Computed values

We ran r²SCAN ΔSCF on r²SCAN+rVV10 geometries on a surface Ti atom (bonded to 5 N, and to C of the adsorbate; 0.1 Å below the adsorbate-free surface's top heavy atom; one of 2 alike) beside intact adsorbed CoCp(CO)2 on bare, unpassivated (100) TiN (coverage 0.86 per nm²) (remark: its lab check passed, but had no case like this; partly dissociated, with a bond stretched by over 18%) and found that its Ti 2p3/2 chemical shift referenced to the substrate's own Ti 2p3/2 line is 0.13 eV, its initial-state component of the Ti 2p3/2 binding energy shift with respect to the substrate line is 0.17 eV and its final-state term of ΔE$_B$(Ti 2p3/2) relative to the substrate peak is -0.04 eV.

When a surface Ti atom (bonded to 8 Si, and to C of the adsorbate; level with the adsorbate-free surface's top heavy atom) beside intact adsorbed C2H6 on bare (001) surface of C54-TiSi$_2$ (coverage 0.64 per nm²) is calculated with r²SCAN ΔSCF on r²SCAN+rVV10 geometries (remark: its lab check passed, but had no case like this; the thin slab distorts; the surface is metastable, as it has a lower form), the Ti 2p3/2 chemical shift referenced to the substrate's own Ti 2p3/2 line is 0.54 eV, the initial-state component of the Ti 2p3/2 binding energy shift with respect to the substrate line is 0.92 eV and the final-state term of ΔE$_B$(Ti 2p3/2) relative to the substrate peak is -0.38 eV.